- amorphous In-Ga-Zn oxide (In:Ga:Zn = 1:1:4), Zn atom (bonded to 3 O; to 4 O without the defect; 1.79 Å from the defect) at an O vacancy holding one H (charge -1; as H on metal; the missing O was bonded to 1 In and 2 Zn; nearest metals Zn at 1.6 Å, Zn at 1.8 Å, In at 1.8 Å, In at 2.8 Å and Zn at 2.8 Å): HSE06 on r²SCAN geometries (remark: such values missed their lab check; a learned potential made the glass; metals trap two of the electrons, and in HSE06 such forms are almost never as stable as charge +1) QCC C_Q for Zn-67 15.9 MHz
- the aqueous cleavage of the Si-O bond of SiF3-OSi(OH)3 (a cluster model of SiO2) by water (helped by acetic acid), 3 further explicit waters, etchant at 1 mol/L, an alternative to the lowest path found, associative path: ωB97M-V/C-PCM//B3LYP-D4 (remark: this method missed its lab check) activation free energy at 25 °C (largest rise from the reactants or any earlier minimum) 45.3 kJ mol⁻¹
- α-aluminum oxide, pair made of a La substitutional on Al and an interstitial Cu atom, charge 0, spin 1/2, about C1 symmetry, nucleus: La with 9 O at 2.15 to 2.95 Å, part of the defect, 2.78 Å from the atom with the most spin: HSE06 (remark: hardly checked against measurements for such a metal; this charge is never the stable one; the isotropic part lacks core polarization) smallest-magnitude principal value of the ¹³⁹La hyperfine tensor 108 MHz, middle eigenvalue of the ¹³⁹La hyperfine interaction tensor (ordered by absolute value) 113 MHz, lanthanum-139 principal hyperfine constant A$_{zz}$ (largest in magnitude) 169 MHz
- zinc-blende InP (F-43m), Si on In's site next to a vacancy of P, charge +1, Cs symmetry, local vibrational mode: the 3rd highest of 5, in a phonon gap: RPBE at r²SCAN's lattice (remark: its lab check passed, but had no case like this) vibrational wavenumber in the harmonic approximation using a cell with 64 sites and a single k point 192 cm⁻¹
- wurtzite gallium nitride (P6$_{3}$mc), pair made of an As substitutional on N and a Be substitutional on Ga, charge +1, atom: Be with 3 N at 1.68 to 1.74 Å and 1 As at 2.21 Å, part of the defect: PBEsol ΔSCF on r²SCAN geometries (remark: such values missed their lab check, which had only other elements) Be 1s core-level binding energy shift relative to substitutional Be on the Ga site in charge state -1 0.78 eV
- wet-etch step in which HF and H$_{3}$O⁺ in water jointly break the Si-N bond of the SiCN cluster model Si(NH$_{2}$)$_{3}$-N(CH$_{3}$)SiH$_{3}$, 1 M pre-complexed etchant, +3 explicit H2O, associative route: ωB97M-V/C-PCM//B3LYP-D4 (remark: this method missed its lab check; in ωB97M-V/SMD it lies below a neighboring minimum, so is no barrier from that side) G$_{rel}$ (TS5, H transfer, 25 °C, zero at separated reactants) -122.2 kJ mol⁻¹
- wurtzite aluminum nitride, Hf substitutional on Al, charge -1, spin 1, about Cs symmetry, nucleus: Al with 4 N at 1.87 to 1.91 Å, 5.35 Å from the atom with the most spin, mean of 2 alike: HSE06 (remark: the ground state is unsure) ²⁷Al C$_{Q}$ 2.68 MHz, electric field gradient asymmetry parameter 0.78, Voronoi atomic spin population ρ 0.007 electrons, N$_{s}$↑ − N$_{s}$↓ in the atom's PAW sphere 0.003 electrons, p contribution to the site's PAW-sphere spin magnetisation 0.002 electrons, N$_{d}$↑ − N$_{d}$↓ in the atom's PAW sphere 0.001 electrons
- gaseous Ti(NHMe)(NMe2)2, name: bis(dimethylamido)(methylamido)titanium: ωB97M-V//ωB97X-D3(BJ) (remark: not checked against measurements; the ion is at best metastable; a ground state's spin is unsure) adiabatic electron affinity -0.04 eV
- Zr(CH3CH(CH2)CH3)F3 adsorbed on Al-terminated D023-ZrAl3(110): rev-vdW-DF2 d$_{max}$(Zr-F) within the adsorbate 2.15 Å
- amorphous Ga-Zn-O with Ga:Zn = 5:1, O atom (bonded to 2 Ga and 1 Zn; to 3 Ga and 1 Zn without the defect; 3.62 Å from the defect) at an O vacancy (charge +2; the missing O was bonded to 3 Ga; nearest metals Ga at 2.2 Å, Ga at 2.5 Å, Ga at 2.6 Å, Ga at 3.1 Å and Zn at 3.1 Å): LAK on r²SCAN geometries (remark: such values missed their lab check; a learned potential made the glass) nuclear quadrupole coupling constant C_Q of ¹⁷O 3.00 MHz
- S diffusion along the coincidence interface between Cu (111) and Ru (0001), near-coincidence match 13:12, rotated through 16.1°, Ru layer strained in plane by -2.7% and -2.7%: r2SCAN (remark: this method missed its lab check; an idealized interface) energy barrier for migration along [$\bar{1}$01] of the pair formed by S on a Cu site and a Cu vacancy 1.24 eV, energy barrier for migration along [1$\bar{2}$1] of the pair formed by S on a Cu site and a Cu vacancy 1.24 eV, E$_{m}$(S_i) along [$\bar{1}$01], interstitial or interstitialcy 1.18 eV, E$_{m}$(S_i) along [1$\bar{2}$1], interstitial or interstitialcy 1.18 eV
- the reaction Ru(Me-amd)* → Ru* + Me-amd* on Ru(10-15) precovered with 13.3 O per nm², 1.35 nm² cell, Me-amd: N,N'-dimethylacetamidinate: harmonic transition-state theory on RPBE//rev-vdW-DF2 (remark: the layer rearranges into a higher form than its reference, and a lower one may exist; the search may have missed a lower arrangement of the layer; no saddle, and the path may rise further; may be too fast, as any rise to the separated fragments isn't counted) log10 of the site-normalized backward rate constant in s⁻¹ at unit coverages, 300 °C 12.1
- SiC (silicon carbide) (P6$_{3}$mc), boron interstitial at the 90-degree C-core basal-plane Shockley partial, 4H polytype, Burgers vector 1/3⟨1-100⟩, line along ⟨11-20⟩, glide plane (0001), core structure: glide set, with the single-period reconstruction, one defect per 12.3 Å of line: r2SCAN (remark: this method missed its lab check in Si; the clean core has a lower form, which was corrected for) binding energy to the dislocation (positive = attractive) for a mid-gap Fermi level, charge state -1 at the core and +1 in the bulk 5.29 eV, binding energy to the dislocation in charge state +1 (positive = attractive) 4.84 eV, binding energy to the dislocation in charge state 0 (positive = attractive) 6.21 eV, binding energy to the dislocation in charge state -1 (positive = attractive) 7.00 eV
- amorphous Ga-Zn-O with Ga:Zn = 1:5, Zn atom (with a share of the trapped electrons; neighbours O at 1.92, 2.06 and 2.15 Å; nearest metal Zn at 2.45 Å; 2.76 Å from the defect) at interstitial H (charge -1; as a hydroxyl; nearest metals Zn at 2.5 Å, Zn at 2.6 Å, Zn at 2.7 Å, Zn at 2.8 Å and Zn at 2.9 Å): r²SCAN ΔSCF (remark: not checked against measurements; a learned potential made the glass; metals trap two of the electrons, and in HSE06 such forms are almost never as stable as charge +1; includes a lasting rearrangement of the glass; without the cell's charged background, about 0.2 eV higher per unit of positive charge) E$_{B}$(Zn 2p) − ⟨E$_{B}$(Zn 2p, defect-free film)⟩ 0.22 eV
- ZnF$_{2}$ (bulk) (P42/mnm), etch reaction ZnF2(s) + 2 Hacnac(g) → Zn(acnac)2(g) + 2 HF(g) (acnac = 4-iminopent-2-en-2-olate): r²SCAN+rVV10 overall reaction energy per atom removed 1.88 eV
- diamond (carbon), pair made of a substitutional Sn impurity and an interstitial H atom, charge +1, nearly C3v symmetry, local vibrational mode: the highest of 2, mainly a stretch of C-H: HSE06 at r²SCAN's lattice harmonic vibrational wavenumber 3289 cm⁻¹